Simulation summary

Within r2SCAN, the (131) surface of Zr3AsN (Cmcm) is found to have a surface energy γ of 1.70 J/m2. Within r2SCAN, the (11-1) surface of Mg8Hg3RuS12 (P1) is found to have a surface energy γ of 0.53 J/m2. The (11-1) surface of AgCd15Be8O24 (P1) was studied in r2SCAN, where its surface energy γ equals 0.96 J/m2. Within r2SCAN, the (11-20) surface of Fe3GaSi2 (P-3m1) (no spin) is found to have a surface energy γ of 2.09 J/m2. Within r2SCAN, the (101) orthorhombic HfOsSi surface (Ima2, No. 46) is found to have a surface energy γ of 2.28 J/m2. the (21-30) wurtzite gallium arsenide surface was studied in r2SCAN, where its surface energy γ equals 0.64 J/m2. When GaAs (F-43m) is measured, the surface energy is 0.87 J/m² ((110) face, fracture energy, fracture experiments). Within r2SCAN+U, the (01-12) rhombohedral Mn2FeCr3O8 surface (R-3m, No. 166) is found to have a surface energy γ of 1.50 J/m2. The (001) surface of Mg3AuAl4(HPO4)4(PO4)4·8H2O (P1) was studied in r2SCAN, where its surface energy γ equals 0.69 J/m2. Within r2SCAN, the (11-22) hexagonal Ti3Nb2Ga3 surface (P63/mcm, No. 193) is found to have a surface energy γ of 2.07 J/m2. the (201) tetragonal CaPt4Si2 surface (P42/mnm, No. 136) was studied in r2SCAN, where its surface energy γ equals 1.37 J/m2. Within r2SCAN+rVV10, the (010) triclinic Ag2CdSnSe3S surface (P1, No. 1) (remark: perhaps lowered by a distortion) is found to have a surface energy γ of 0.45 J/m2. the (10-12) hexagonal titanium phosphide surface (P63/mmc, No. 194) was studied in r2SCAN+rVV10, where its surface energy γ equals 1.97 J/m2.